interstitial oxygen in low-density amorphous InGaZnO4 (5.24 g/cm³), local structure when q = 0: peroxide unit, one O bound to Zn/In at 2.11/2.21 Å, the other to Ga/In at 1.90/2.25 Å | HISS (remark: a learned potential made the glass; not checked against measurements, and a related check on crystals missed; a single hole may be bound too weakly; one site in one model) | effective correlation energy U -0.51 eV
CH2C(O)CHC(CH2)O(ads) → CH2CCHC(CH2)O(ads) + O(ads) on NiSi(010) (Ni/Si termination, b < a < c) | rev-vdW-DF2 (remark: this method missed its lab check) | activation barrier from the adsorbed reactant 1.42 eV
a single Rh adatom on Ru(0001), unreacted with the surface | RPBE (remark: the same calculation in r2SCAN+rVV10 missed its lab check) | binding energy against the free atom (positive if bound) 4.37 eV
bare Cu(111), reaction C2H5S* + H2O → EtSH + OH* at a full inhibitor layer of ethanethiol (bound by EtSH → C2H5S* + ½ H2; 6.1 per nm²), 1.48 nm² cell, gas at 10 Pa | transition-state theory on rev-vdW-DF2//r2SCAN+rVV10 (remark: r2SCAN+rVV10 missed its lab check on layers' densities and losses; a lower path may exist) | Arrhenius activation energy of the reaction from the adsorbed state (250 °C) 0.88 eV | log10 of the rate constant of the reaction from the adsorbed state in s⁻¹ (250 °C) 0.7 | log10 of the reverse rate constant in s⁻¹ (250 °C) 12.8 | log10 of the reaction probability per collision (250 °C) -14.9
otherwise hydrogen-terminated Si(001) 2x1 surface, reaction SiH3* → SiH* + H2(g) (elimination from an adsorbed fragment; the group's H leaves with one of its own H atoms) at the two atoms of one dimer (Si-SiH3 and Si-H), 2.36 nm² slab cell | ωB97M-V//r2SCAN+rVV10 with a CCSD(T) cluster correction (remark: not checked against measurements) | reaction energy (to the separated products) 2.18 eV | reaction energy (to the adsorbed products, before desorption) 2.12 eV | desorption energy of the gaseous product 0.06 eV
the 180° domain wall on (10-10) in wurtzite ZnO, the zigzag inversion boundary IDB*, at -4% biaxial strain across the polar axis | r2SCAN+rVV10 | mean bond length of Zn (inside a domain) 1.943 Å | mean bond length of Zn (at the wall) 1.936 Å | mean bond length of Zn (at the moving wall's transition state) 1.929 Å
HfO2:Y (6.25 cat%) in the monoclinic P21/c phase with compensating V_O on 1.56% of sites, coherent with the (111) plane of the polar phase at +1% biaxial strain, in its own most stable orientation, one SQS supercell (Hf30Y2O63) | r2SCAN+rVV10 | volume per cation site 33.08 Å³ | mean in-plane stress (positive if tensile) -5.6 GPa
amorphous In-Ga-Zn-O (In:Ga:Zn = 1:1:4), O atom (bonded to 1 In, 1 Ga and 1 Zn; 2.80 Å from the defect) at an O vacancy holding one H (charge -1; as H on metal; the missing O was bonded to 1 In and 3 Zn; nearest metals Ga at 1.5 Å, In at 1.8 Å, Zn at 2.5 Å, Zn at 2.6 Å and Zn at 3.3 Å) | HSE06 on r2SCAN geometries (remark: such values missed their lab check; a learned potential made the glass; metals trap two of the electrons, and in HSE06 such forms are almost never as stable as charge +1) | quadrupole coupling C_Q of ¹⁷O 5.40 MHz
SiH2I2 on the bare p(2×2)-reconstructed Ge(100) surface with buckled dimers, coverage 0.78 per nm², reacted: split into SiH2I (on Ge) and I (on Ge), 1 I-Si bond opened | r2SCAN+rVV10 (remark: this method missed its lab check) | reactive adsorption energy from the gas (negative if exothermic) -2.36 eV
Al2O3 layer on the (001) surface of germanium, Al atom (bonded to 5 O at 1.80 to 1.90 Å; 3.2 Å into the amorphous Al2O3 from the interface) in a stack | PBEsol ΔSCF on HSE06 geometries (remark: atoms' shifts narrowly missed their lab check; one small model of the interface; the frozen core made Al's shifts 12% off in test molecules) | core-level Al 2p binding-energy shift (relative to the mean line inside the amorphous Al2O3) -0.19 eV | initial-state part of the Al 2p shift (relative to the mean line inside the amorphous Al2O3) -0.10 eV | final-state (screening) part of the Al 2p shift (relative to the mean line inside the amorphous Al2O3) -0.09 eV
(10-14) surface of CoCl2, reaction Co* + 2 Cl* + CH4(g) → Co vacancy + CoCl(CH3)(g) + HCl(g) at a top Co atom (originally bonded to 5 Cl), lateral cell area of 1.49 nm² | RPBE//r2SCAN+rVV10 (remark: r2SCAN+rVV10 missed its lab check on which materials etch) | overall reaction energy per atom removed 2.74 eV
CdTe (F-43m, #216), Be replacing Cd at the coherent twin interface with (111) twin plane, rotational twin, charge state 0 | DFT-r2SCAN (remark: not checked against measurements) | segregation energy (on the site nearest the fault plane, negative if bound) 0.020 eV | segregation energy (on the lowest site near the fault, negative if bound) -0.002 eV | change in the fault energy per 1% of sites (estimated for a dilute random solution) 0.1 mJ/m²